| formula | space group | system | method | remark | E_vac − EF [eV] |
|---|---|---|---|---|---|
| (110) Fe₂IrAl₃ surface | P4/mmm, no. 123 | 8.2 Å thick | r²SCAN | doubtful | 4.50 |
| Ag9Cu | P4/m | (101) surface, 6.8 Å film | HSE | doubtful | 4.04 |
| Pt₄In | - | slab model of the (100) surface, ≈9-Å-thick layer, film plane {310} in the underlying cubic frame, outermost Pt exchanged for Ir | r²SCAN | - | 4.89 |
| (010) Zr₃NbN₃ surface | Cmcm, no. 63 | 9.0 Å thick | r²SCAN | - | 2.53 |
| (001) LaIn₃Bi₂ surface | C2/c, no. 15 | 18.4 Å thick | WC | - | 3.82 |
| (001) Ti₄MoC₄ surface | I4/m, no. 87 | 6.5 Å thick | r²SCAN | - | 4.08 |
| (110) Mn₂Zn₅ surface | C2/c, no. 15 | 8.6 Å thick | HSE | not the ground state | 4.17 |
| (100) Ti₂Ni surface | I4/mmm, no. 139 | 13.4 Å thick | r²SCAN | - | 3.54 |